DFT results

According to DFT-HSE06, the Au interstitial in quartz (silicon(IV) oxide) (space group P3₂21) (charge 0, spin 1/2, about C1 symmetry, nucleus: Au with 4 O at 2.33 to 2.65 Å and 1 Si at 2.42 Å, part of the defect and with the most spin) (remark: transition-metal guests' couplings missed their lab check; this charge is never the stable one) has a principal component of the ¹⁹⁷Au HFC tensor with the smallest absolute value of 2309 MHz, a ¹⁹⁷Au principal hyperfine coupling constant of intermediate magnitude of 2312 MHz, a largest-magnitude ¹⁹⁷Au hyperfine A-tensor eigenvalue of 2317 MHz and a core-polarization part of the isotropic ¹⁹⁷Au hyperfine coupling of 15.4 MHz.

According to transition-state theory on r2SCAN+rVV10, the reaction aniline → NHPh* + H* (by N-H scission) on bare (0001) face of cobalt (0.84 nm² cell, gas at 10 Pa) (remark: this method missed its lab check on sticking probabilities; assumes that the H is carried off) has a log10 of net reaction events per site per second at 150 °C, disregarding competing reactions of 4.2, a log10 of net reaction events per site per second at 250 °C, disregarding competing reactions of 4.4, a log10 of net reaction events per site per second at 350 °C, disregarding competing reactions of 4.3 and a log10 of net reaction events per site per second at 450 °C, disregarding competing reactions of 4.3.

At the ωB97M-V//ωB97X-D3(BJ) level, the gas-phase dissociative electron attachment e⁻ + W(tBu)Cl5 → W(tBu)Cl4⁻ + Cl (remark: not checked against measurements; far from the other functionals) shows a thermochemical reaction threshold ΔE(0 K) of -1.38 eV.

At the RPBE level, AlAg₂Li (space group Fm3̄m) (remark: not checked against measurements) shows a G/A (ballistic) across (001) of 0.829 ×10¹⁵ S/m², a G/A (ballistic) across (110) of 0.810 ×10¹⁵ S/m², a G/A (ballistic) across (111) of 0.836 ×10¹⁵ S/m² and a ⟨G/A⟩ in the ballistic limit, averaged over all plane normals of 0.824 ×10¹⁵ S/m².

According to PBE0-D3(BJ)//ωB97X-D3(BJ), the loss of Br⁻ from SiFBrI₂ on gas-phase electron attachment to leave neutral SiFI₂ (remark: not checked against measurements) has a thermochemical reaction threshold ΔE(0 K) of 0.46 eV.

At the DFT-PBEsol level, Dy-substituted anatase TiO₂ with 2 Dy on the Ti sublattice and 1 vacancy on the O sublattice per 16 f.u. (lowest arrangement found, stress-free, space group P1, the ideal anatase cell's axes a ≤ b) (remark: the same calculation in r2SCAN+rVV10 missed its lab check; the anatase cell is probably only metastable; functionals disagree on whether it's polar; the cell is polar, so this may be a frozen ferroelectric's response) shows a frequency of the soft mode polarized along a of 237 1/cm, a soft-mode frequency along the b axis of 248 1/cm, a frequency of the soft mode polarized along c of 302 1/cm, a fraction of the a-axis ionic permittivity due to the soft mode of 0.19, a soft-mode share of the b-axis lattice permittivity of 0.16 and a soft-mode fraction of the ionic dielectric constant along c of 0.09.

At the DFT (LDA) level, tetragonal (P42/nmc) Hf0.5Zr0.5O2 with Mg on 3.12% of the cation sites and compensating vacancies on 1.56% of the O sites (clamped to the polar phase's (001) plane at +1% biaxial strain, in its own lowest orientation, one quasi-random Zr16Hf15MgO63 cell) (remark: the same calculation in r2SCAN+rVV10 missed its lab check; the tetragonal cell is distorted, and is tetragonal only on average) shows a direction-averaged clamped-strain static permittivity of 38.6, a static permittivity normal to the film at fixed strain, with its fourfold axis in the film's plane of 47.7, a lowest principal static dielectric constant at constant strain of 20.6, an intermediate principal value of the clamped static dielectric tensor of 42.2 and a largest principal static dielectric constant at fixed strain of 52.9.

At the DFT (LDA) level, an α-In2Se3-type monolayer of In2S3 in its polar form (the polar form is taken with its fourfold metal below and sixfold above, doped by two symmetric gates, carriers at 300 K, atoms held fixed, steps are vacuum above minus below, each extrapolated to the plane midway between the outermost atoms) (remark: not checked against measurements) shows a ΔV at nh = 10×10¹³ cm⁻² of -1189.3 mV, a ΔV at nh = 3×10¹³ cm⁻² of -1427.1 mV, a ΔV at nh = 1×10¹³ cm⁻² of -1495.9 mV, a potential step ΔV at zero doping of -1530.6 mV, an electrostatic potential step Δφ at a 2D electron density of 1×10¹³ cm⁻² of -1494.9 mV and an electrostatic potential step Δφ at a 2D electron density of 3×10¹³ cm⁻² of -1421.4 mV.